First-principles data

Within r²SCAN+D3(BJ)-ATM, neutral antisite Sn on the Ti sublattice (Sn_Ti) in trigonal hafnium titanium tin sulfide (HfTiSnS6) (space group No. 156) (36-atom supercell, referenced to the pure elements) is found to have a formation energy E<sub>f</sub> of 3.27 eV.
the (001) BaAuGe<sub>2</sub> surface (space group No. 63) (8.9 Å slab) was studied in r²SCAN, where its avg. NN distance r<sub>NN</sub> equals 2.753 Å, its separation of the film's two opposite outermost atomic planes equals 7.052 Å and its separation of the closest pair of atoms equals 2.416 Å.
Within r²SCAN+D3(BJ), Sn on the Te site (site 1 of 3) in monoclinic TaTe<sub>2</sub> (space group No. 12) (x_Sn = 2.78%) is found to have a density of states N(E) averaged over approximately E<sub>F</sub> ± 0.4 eV of 0.390 states/eV per atom.
A two-dimensional (2D) nanosheet of ordered Sb<sub>2</sub>S<sub>1.5</sub>Se<sub>1.5</sub> (space group No. 26) (1 monolayer) was studied in r²SCAN+D3(BJ), where its cleavage energy E<sub>cl</sub> equals 0.48 J/m².
Within PBEsol, a neutral Si antisite on the Pt site (site 2 of 3) in Ca<sub>2</sub>MgPt<sub>4</sub>Si<sub>3</sub> (space group No. 115) (simulation box of 30 atoms) is found to have a density of states N(E) averaged over approximately E<sub>F</sub> ± 0.4 eV of 0.468 states/eV per atom.
Within rev-vdW-DF2, the (110) Nb<sub>3</sub>MoRu<sub>2</sub> surface (space group No. 123) (9.0 Å slab) (remark: doubtful: it includes the strain energy of another functional's geometry) is found to have a γ<sub>surf</sub> of 2.58 J/m².
Within PBEsol, In<sub>8</sub>P<sub>3</sub>AsSb<sub>4</sub> (space group No. 6) is found to have a calculated HOMO-LUMO energy gap ΔE<sub>HL</sub> of 0.000 eV.
A neutral Au antisite on the Al site (site 2 of 3) in Sr<sub>2</sub>MgAu<sub>3</sub>Al<sub>4</sub> (space group No. 115) (30-atom cell, μ<sub>i</sub> = μ<sub>i</sub>(pure element)) was studied in mBEEF (remark: doubtful: it includes the strain energy of another functional's geometry), where its formation energy E<sub>f</sub> equals 0.51 eV.
Mn on the Ti site (14-fold site) in Ti<sub>3</sub>Co<sub>4</sub>Zn (space group No. 166) (1 in every 12 substituted) was studied in r²SCAN+rVV10 (remark: doubtful: it includes the strain energy of another functional's geometry), where its substitution energy equals 0.54 eV.
Within r²SCAN, the (0001) surface of PtPd3Bi8 (space group R-3) (11.7 Å film) is found to have an avg. NN distance r<sub>NN</sub> of 2.782 Å, a separation of the film's two opposite outermost atomic planes of 12.12 Å and a separation of the closest pair of atoms of 2.725 Å.
Within LDA, the (010) InBiO<sub>4</sub> surface (space group No. 65) (10.6 Å slab) (remark: doubtful: it includes the strain energy of another functional's geometry) is found to have a γ<sub>surf</sub> of 0.83 J/m².
Within r²SCAN, Ir on the Pd site in CsPdF<sub>6</sub> (space group No. 166) (1 in every 8 substituted) is found to have a substitution energy of -4.39 eV.